[LAK on r2SCAN geometries] amorphous InGaZnO4 cooled from the melt at 3 K/ps, O atom (bonded to 1 Ga and 3 Zn; 3.16 Å from the defect) at an O vacancy holding one H (charge +1; as H on metal; the missing O was bonded to 2 Ga and 1 Zn; nearest metals Ga at 1.7 Å, Zn at 1.8 Å, Ga at 2.1 Å, Zn at 3.6 Å and In at 3.6 Å) (remark: such values missed their lab check; a learned potential made the glass; includes a lasting rearrangement of the glass): ¹⁷O NMR quadrupolar coupling parameter C_Q = -2.21 MHz